1. Ag3CdIn4 intermetallic (P1): r2SCAN+rVV10, from the Fermi surface average plasma frequency ω_p 5.75 eV
2. CaCu2Ga8 intermetallic (I4/mmm): r2SCAN, from the Fermi surface average plasma frequency ω_p 5.68 eV
3. Nb2O3F3 (R-3m): r2SCAN, from the Fermi surface average plasma frequency ω_p 3.43 eV
4. platinum bismuth sulfide (Pt3Bi2S2) (I213): r2SCAN, from the Fermi surface average plasma frequency ω_p 3.02 eV
5. niobium oxide (NbO2) (P21/c): r2SCAN+rVV10, from the Fermi surface average plasma frequency ω_p 2.53 eV
6. barium bismuth mercury oxide (Ba2BiHgO6) (Fm-3m): r2SCAN+rVV10, from the Fermi surface average plasma frequency ω_p 3.38 eV
7. In3Sn intermetallic (Pm-3m): r2SCAN+rVV10, from the Fermi surface average plasma frequency ω_p 9.99 eV
8. AgCd3 intermetallic (Pmmn): r2SCAN, from the Fermi surface average plasma frequency ω_p 8.05 eV